DFT results

Q: What does TASK on r²SCAN geometries give for cubic SiC (3C, F-43m) doped with 4.5×10²⁰ cm⁻³ Bi (0.926% of the C sites) (regularly spaced neutral dopants, constrained to the pristine r2SCAN cell, no SO coupling) (remark: not checked against measurements)?
A: The spectral weight kept by the unfolded band (at the Fermi surface) is 68 %, the share of the band on Bi (at the Fermi surface) is 3.2 % and the share of the band on the replaced atom before doping (at the Fermi surface) is 0.3 %.

Task: estimate the r²SCAN result for a Zn atom (neighbours O at 1.81, 1.83 and 2.02 Å; nearest metal Ga at 3.02 Å; 2.45 Å from the defect) at an O vacancy (charge +1; the missing O was bonded to 1 Ga and 3 Zn; nearest metals Ga at 1.8 Å, Zn at 2.5 Å, Zn at 2.5 Å, Zn at 2.7 Å and Zn at 3.7 Å) in amorphous InGaZnO4 of low density (5.24 g/cm³) (remark: a learned potential made the glass; this form is never the stable one in HSE06).
Answer: net s spin on the atom (in its PAW sphere) -0.001 electrons, net p spin on the atom (in its PAW sphere) 0.004 electrons and net d spin on the atom (in its PAW sphere) 0.011 electrons

Task: estimate the HSE result for Hf3Cu4Si2 [P-62m] (r2SCAN structure).
Answer: ballistic conductance per area (across the (0001) plane) 0.258 ×10¹⁵ S/m², ballistic conductance per area (across the (10-10) plane) 0.264 ×10¹⁵ S/m², ballistic conductance per area (across the (11-20) plane) 0.259 ×10¹⁵ S/m² and ballistic conductance per area (across the (10-11) plane) 0.280 ×10¹⁵ S/m²

Task: estimate the PBEsol + a wind-force scattering model result for the jump of one solute Sb atom into a neighboring Mo vacancy in Mo [Im-3m] (2.73 Å jump with fractional vector 0.5, 0.5, 0.5) (remark: the same calculation in r2SCAN missed its lab check; its sign is often wrong in transition metals).
Answer: electron-wind coefficient K, the wind's effective charge times the resistivity (negative if pushed along the electron flow) (current along the jump) 75 μΩ cm

Task: estimate the r²SCAN+rVV10 result for HfO₂ in space group Pca2₁ (No. 29) (coherently strained (101) film, +2% biaxial, single ferroelectric domain, 1-axis long, 3-axis parallel to the fluorite-referenced polarization).
Answer: clamped-ion piezoelectric constant e33 0.61 C/m², internal-strain part of the piezoelectric constant e33 -2.06 C/m² and clamped-ion elastic constant C33 441 GPa

Task: estimate the scalar-relativistic LDA result for an isolated neutral In–Sb atom pair (pair energy minus the sum of the isolated-atom energies, lowest state found) (remark: not checked against measurements).
Answer: interaction energy (1.4 Å apart) 46.27 eV, interaction energy (1.5 Å apart) 29.58 eV, interaction energy (1.6 Å apart) 18.65 eV, interaction energy (1.8 Å apart) 6.603 eV, interaction energy (2 Å apart) 1.286 eV and interaction energy (2.2 Å apart) -0.902 eV

Q: What does r²SCAN-D4//ωB97X-D3(BJ) give for the gas-phase dissociative electron attachment e⁻ + MoOCl2 → MoOCl + Cl⁻ (remark: not checked against measurements)?
A: The thermochemical threshold energy at 0 K is 0.88 eV.

Task: estimate the HSE result for the vacancy–vacancy complex (V_O–V_O) in A-La₂O₃ (charge -2, spin 1, on the O site with 6 La at a mean 2.73 Å and the O site with 4 La at a mean 2.39 Å, about Cs symmetry, nucleus: La with 7 O at 2.35 to 2.80 Å, 5.36 Å from the atom with the most spin, mean of 2 alike) (remark: hardly checked against measurements for such a metal; the orbital term is left out, and may be large; the isotropic part lacks core polarization).
Answer: principal ¹³⁹La hyperfine value (smallest in size) -6.20 MHz, principal ¹³⁹La hyperfine value (middle in size) -8.12 MHz and principal ¹³⁹La hyperfine value (largest in size) -8.51 MHz